{"formula": "InSiS3", "sg": "No. 162", "xc": "DFT-r2SCAN", "density ρ [g cm⁻³]": 3.45, "formation energy ΔEcp relative to the most competing phases [meV atom⁻¹]": 14, "cohesive energy per atom [eV per atom]": 3.91}
{"formula": "Co3Si (cobalt silicide)", "sg": "No. 194", "xc": "DFT-r2SCAN", "density ρ [g cm⁻³]": 8.03, "formation energy ΔEcp relative to the most competing phases [meV atom⁻¹]": 96, "cohesive energy per atom [eV per atom]": 4.86, "density of states at the Fermi level [per eV per atom]": 0.57}
{"formula": "spinel MgRh2O4", "xc": "DFT-r2SCAN", "density ρ [g cm⁻³]": 6.26, "formation energy ΔEcp relative to the most competing phases [meV atom⁻¹]": -8, "cohesive energy per atom [eV per atom]": 4.92}
{"formula": "CaWO4 (calcium tungsten oxide)", "sg": "No. 88", "xc": "DFT-r2SCAN", "density ρ [g cm⁻³]": 6.13, "formation energy ΔEcp relative to the most competing phases [meV atom⁻¹]": -135, "cohesive energy per atom [eV per atom]": 6.44, "expt.": "density = 6060 kg/m³"}
{"formula": "Lu5Ge4 (lutetium germanide)", "sg": "No. 64", "xc": "DFT-r2SCAN", "density ρ [g cm⁻³]": 9.61, "formation energy ΔEcp relative to the most competing phases [meV atom⁻¹]": -2, "cohesive energy per atom [eV per atom]": 5.04, "density of states at the Fermi level [per eV per atom]": 0.33}
{"formula": "Sc7Al3", "sg": "Immm", "xc": "DFT-r2SCAN", "density ρ [g cm⁻³]": 3.04, "formation energy ΔEcp relative to the most competing phases [meV atom⁻¹]": 16, "cohesive energy per atom [eV per atom]": 4.22, "density of states at the Fermi level [per eV per atom]": 0.83}
{"formula": "Hf3SnO8 (hafnium tin oxide)", "sg": "No. 2", "xc": "DFT-r2SCAN", "density ρ [g cm⁻³]": 9.30, "formation energy ΔEcp relative to the most competing phases [meV atom⁻¹]": 41, "cohesive energy per atom [eV per atom]": 7.03}
{"formula": "Ge3Te4", "sg": "Cmmm", "xc": "DFT-r2SCAN", "density ρ [g cm⁻³]": 6.18, "formation energy ΔEcp relative to the most competing phases [meV atom⁻¹]": 98, "cohesive energy per atom [eV per atom]": 2.92, "density of states at the Fermi level [per eV per atom]": 0.47}